First-principles data

reaction MoO2(acac)2(g) + 3 BH3(g) → Mo(s) + 2 CH2CCHCCH(g) + 3 BH2OH(g) + 3 H2O(g), acac: acetylacetonate
functional: ωB97M-V with measured sublimation enthalpies
remark: this method missed its lab check
ΔH_298K for the reaction: 2.16 eV